According to GGA-PBEsol, hexagonal MgSc2B6(10-10) surface in #191 (9.3 Å slab) has a surface energy γ of 3.12 J/m².
At the SevenNet-l3i5 (machine-learned potential) level, a neutral Se-on-Te antisite (site 1 of 3) in HgAl2SeTe3 in P1 (35-atom cell, from the pure elements) shows a formation enthalpy of -0.48 eV.
At the v2-sregTM level, trigonal Zr3IrRhAuZn3 in #143 shows a DOS within ~0.4 eV of EF of 0.608 states/eV per atom.
According to r2SCAN+SOC, cubic La6In2N in #225 has a theoretical energy gap of 0.00 eV.
At the r2SCAN+SOC level, monoclinic LaZnAl in #12 shows a DOS within ~0.2 eV of EF of 0.415 states/eV per atom.
According to N12, monoclinic VIr2Te4Se2 in #8 (remark: doubtful: it includes the strain energy of another functional's geometry) has a mixing enthalpy with respect to C2/m VIr2Te6 and C2/m VIr2Se6 of 31.84 meV atom⁻¹.
At the TPSS level, a substitutional Ga impurity at the Nb site in M-YNbO4 (sublattice concentration 1/4) (remark: doubtful: it includes the strain energy of another functional's geometry) shows an energy of substitution of 6.62 eV.
At the r2SCAN meta-GGA level, the neutral Mg vacancy (site 2 of 3) in trigonal Mg3CdZn4S8 in #156 (64-atom supercell) (remark: doubtful: the moment doesn't fit the electron count, so bands are partly filled on this k-mesh) shows a total magnetic moment per cell of 1.661 Bohr magnetons and a maximum local spin moment of 0.365 Bohr magnetons.
At the r2SCAN meta-GGA level, hexagonal TaCo3(0001) surface in #194 (6.2 Å slab) shows a DOS within ~0.2 eV of EF of 0.875 states/eV per atom, a spin polarisation near the Fermi level of -74.54 % and a maximum local spin moment of 1.337 Bohr magnetons.
At the DFT-LDA level, Ga substituting for In in V4InAlC2 in P-6m2 (1 in 4) shows a DOS within ~0.4 eV of EF of 0.614 states/eV per atom.
According to DFT-LDA, rhombohedral LaPdAuAg(11-20) surface in #160 (11.5 Å slab) has a DOS within ~0.2 eV of EF of 0.448 states/eV per atom.
According to r2SCAN meta-GGA, a neutral Al antisite on the In site in trigonal ordered In0.25Al0.75As in #156 (32-atom supercell, referenced to the pure elements) has a formation enthalpy of -0.67 eV.
At the GGA-PBEsol level, tetragonal HfCoSi(100) surface in #139 (9.2 Å slab) shows a surface energy γ of 2.71 J/m².
At the GGA-PBEsol level, the neutral O vacancy (site 2 of 2) in tetragonal BaEuFe2O5 in #123 (36-atom supercell, referenced to the pure elements) (remark: not the ground state) shows a formation enthalpy of 3.83 eV.
At the MACE-MPA-0 (machine-learned potential) level, orthorhombic Ta4Nb3WIr2 in #38 shows a largest normal-mode wavenumber at the simulation cell's Brillouin-zone center of 231.8 1/cm and a mixing enthalpy with respect to I4/mmm Ta2W2Ir and I4/mmm Ta2Nb2Ir of -7.956 meV atom⁻¹.
At the PBEsol+SOC level, Al2MnWO8 in Cmmm shows a maximum local spin moment of 2.645 Bohr magnetons and a highest atom-resolved orbital moment mL in absolute value of 0.017 Bohr magnetons.
According to TPSS, a neutral W antisite on the Pt site (site 2 of 5) in tetragonal WRhPt14 in #123 (32-atom supercell, referenced to the pure elements) (remark: doubtful: it includes the strain energy of another functional's geometry) has a formation enthalpy of -0.14 eV.
At the r2SCAN meta-GGA level, the (110) surface of MgGa5 in C2/m (11.0 Å film) (remark: doubtful) shows a DOS within ~0.2 eV of EF of 0.340 states/eV per atom.
At the r2SCAN+D3(BJ) level, a substitutional Ti impurity at the Hg site in tiemannite (HgSe) (sublattice concentration 1/16) (remark: doubtful) shows an energy of substitution of -1.33 eV.
At the r2SCAN+rVV10 level, a neutral Ga antisite on the Cr site in orthorhombic MgCrGaS4 in #74 (28-atom supercell) shows a total magnetic moment per cell of 9 Bohr magnetons and a maximum local spin moment of 2.872 Bohr magnetons.
At the r2SCAN meta-GGA level, tetragonal EuFCl(100) surface in #129 (10.1 Å slab) shows a magnetization M of 2.33 μ_B/atom.
According to HSE06 hybrid DFT, Hf3Se in I-4 has a DOS within ~0.4 eV of EF of 0.477 states/eV per atom.
At the r2SCAN+D3(BJ)-ATM+SOC level, Al substituting for Zn in CaScZn4 in F-43m (1 in 16) shows a DOS within ~0.4 eV of EF of 0.475 states/eV per atom.
According to r2SCAN meta-GGA, monoclinic MgIn2Se2Te2 in #5 has a bulk elastic modulus of 28 GPa.
According to MGGAC, a film, in (001) orientation, of Na2TiO3 (thickness ≈ 8 Å, K substituted for the outermost Na) has an electron affinity (EA) of 0.36 eV.
At the WC level, a substitutional Te impurity at the Nb site in ilmenite LiNbO3 (sublattice concentration 1/8) shows a total magnetic moment per cell of 1 Bohr magnetons and a maximum local spin moment of 0.156 Bohr magnetons.
According to GGA-PBEsol, monoclinic Na4AlGa3P4H4 in #8 has a formation energy from the elements of -0.39 eV atom⁻¹.
At the HSE06 hybrid DFT level, hexagonal Ti6CuGa2(10-10) surface in #189 (6.3 Å slab) shows a DOS within ~0.2 eV of EF of 0.755 states/eV per atom.
At the GFN1-xTB (tight binding) level, orthorhombic CSi3 in #59 shows a mean atomic volume of 16.1 Å3/atom.
According to HSE12, neutral interstitial Pd in tetragonal PdIn2 in #140 (24-atom supercell) has a DOS within ~0.4 eV of EF of 0.322 states/eV per atom.
According to r2SCAN meta-GGA, W substituting for Mo (site 1 of 3) in HfMoN2 in P312 (1 in 9) has a DOS within ~0.4 eV of EF of 0.314 states/eV per atom.
At the r2SCAN+SOC level, the (10-10) surface of Ta2RuN3 in P-62m (4.4 Å film) shows a surface energy γ of 3.34 J/m².